According to HSE06+D3(BJ), interstitial hydrogen near the interface between amorphous HfO2 and monolayer WSe2 (0.4 Å into the monolayer WSe2 from interface 1, bonded to 1 O at charge +1, bonded to 1 Hf at charge -1) (remark: one site in one model; its depth differs with its charge; this method missed its lab check) has an E(+1/-1) − Ev, 1L-WSe2 of 1.32 eV, a transition level below conduction band of monolayer WSe2 (+1/-1) of 0.43 eV, a thermodynamic charge-state transition energy (+1/-1) measured from the valence band top of amorphous HfO2 of 3.69 eV and an Ec − E(+1/-1), amorphous HfO2 of 1.87 eV.